DFT results

* Ag3CsS2 in #12: r2SCAN+rVV10 with independent particles and HSE06's gap electronic permittivity by independent particles 6.49, spread of the onset of absorption between polarisations 0.41 eV, limiting solar efficiency of a film 500 nm thick 30.9 %, absorption coefficient at 589 nm 5.80 per μm
* BeCaN2Zn in #69: an independent-particle absorption spectrum (r2SCAN, shifted to HSE06's gap) electronic permittivity by independent particles 5.13, Abbe number 16.0, spread of the onset of absorption between polarisations 0.63 eV, calculated height of the onset of absorption above the band gap 0.33 eV
* Ge3S7Se5Zn6 in #1: r2SCAN with independent particles and HSE06's gap electronic permittivity by independent particles 6.19, spread of the onset of absorption between polarisations 0.03 eV, limiting solar efficiency of a film 500 nm thick 11.5 %, absorption coefficient at 589 nm 0.00 per μm
* In2SSe2 in #9, gap: own, wavelength: 589, thickness: 500: PBEsol with independent particles and PBEsol's gap electronic permittivity by independent particles 8.58
* Cl3FGe2 in #8: r2SCAN+rVV10 with independent particles and HSE06's gap electronic permittivity by independent particles 4.33, spread of the onset of absorption between polarisations 1.84 eV, limiting solar efficiency of a film 500 nm thick 14.5 %, absorption coefficient at 589 nm 0.00 per μm
* AsTeI in P21/m, gap: HSE06, wavelength: 589, thickness: 500: r2SCAN+D4 with independent particles and HSE06's gap electronic permittivity by independent particles 13.61
* Mg2SbN3 in C2/m: an independent-particle absorption spectrum (r2SCAN, shifted to HSE06's gap) electronic permittivity by independent particles 5.38, Abbe number 25.1, spread of the onset of absorption between polarisations 0.16 eV, calculated height of the onset of absorption above the band gap 0.21 eV
* tin telluride in #36: r2SCAN+rVV10 with independent particles and HSE06's gap electronic permittivity by independent particles 20.88, spread of the onset of absorption between polarisations 0.08 eV, limiting solar efficiency of a film 30 nm thick 7.5 %, absorption coefficient at 589 nm 76.63 per μm; vs experiment: SnTe (cubic, Fm-3m): electronic permittivity = 46.3 (298 K)
* rhombohedral Bi2Te3 in R-3m, gap: own, wavelength: 589, thickness: 500: r2SCAN+D3 with independent particles and r2SCAN+D3's gap electronic permittivity by independent particles 25.92; vs experiment: electronic permittivity = 85 (in the basal plane)
* GeISbTe2 in #164: r2SCAN+D4 with independent particles and r2SCAN+D4's gap electronic permittivity by independent particles 26.82, spread of the onset of absorption between polarisations 0.09 eV
* CdRbSe3Y in #63: r2SCAN with independent particles and HSE06's gap electronic permittivity by independent particles 5.25, Abbe number 11.0, spread of the onset of absorption between polarisations 0.07 eV, limiting solar efficiency of a film 500 nm thick 3.6 %, absorption coefficient at 589 nm 0.00 per μm
* CsF4Lu in #14, gap: own, wavelength: 589, thickness: 500: r2SCAN with independent particles and r2SCAN's gap electronic permittivity by independent particles 2.32
* SrGaSnH in P3m1: r2SCAN with independent particles and G0W0's gap electronic permittivity by independent particles 12.68
* sodium peroxide in #189: r2SCAN+rVV10 with independent particles and HSE06's gap electronic permittivity by independent particles 2.33, Abbe number 49.6, spread of the onset of absorption between polarisations 1.08 eV, absorption coefficient at 589 nm 0.00 per μm
* AgAsK2 in #63: r2SCAN+rVV10 with independent particles and r2SCAN+rVV10's gap electronic permittivity by independent particles 7.29, spread of the onset of absorption between polarisations 0.15 eV
* Ga2InSe3 in #12: r2SCAN+rVV10 with independent particles and HSE06's gap electronic permittivity by independent particles 7.26, spread of the onset of absorption between polarisations 0.97 eV, limiting solar efficiency of a film 500 nm thick 18.5 %, absorption coefficient at 589 nm 0.98 per μm
* CaCl4GeLa2 in #164: r2SCAN+rVV10 with independent particles and G0W0's gap electronic permittivity by independent particles 8.10
* InBr3 in C2/m: r2SCAN+rVV10 with independent particles and HSE06's gap electronic permittivity by independent particles 4.00, Abbe number 20.8, spread of the onset of absorption between polarisations 0.14 eV, limiting solar efficiency of a film 500 nm thick 0.2 %, absorption coefficient at 589 nm 0.00 per μm
* monoclinic germanium arsenide: r2SCAN with independent particles and optB86b-vdW's gap electronic permittivity by independent particles 18.35, spread of the onset of absorption between polarisations 0.48 eV
* ZrOS in P213: r2SCAN with independent particles and HSE06's gap electronic permittivity by independent particles 6.55, Abbe number 18.1, spread of the onset of absorption between polarisations 0.00 eV, absorption coefficient at 589 nm 0.00 per μm
* lithium zinc nitride in #186: r2SCAN with independent particles and rev-vdW-DF2's gap electronic permittivity by independent particles 8.59, spread of the onset of absorption between polarisations 1.93 eV
* CsBr4Cl in Cmcm: r2SCAN+rVV10 with independent particles and HSE06's gap electronic permittivity by independent particles 4.21, Abbe number 9.0, limiting solar efficiency of a film 500 nm thick 1.2 %, absorption coefficient at 589 nm 0.00 per μm
* Hg7O36Sr5Ti12 in #71: r2SCAN with independent particles and HSE06's gap electronic permittivity by independent particles 6.00, Abbe number 12.8, spread of the onset of absorption between polarisations 0.26 eV, limiting solar efficiency of a film 500 nm thick 2.6 %
* NbO6SbTi in #2: r2SCAN with independent particles and HSE06's gap electronic permittivity by independent particles 5.50, Abbe number 17.0, spread of the onset of absorption between polarisations 0.29 eV, absorption coefficient at 589 nm 0.00 per μm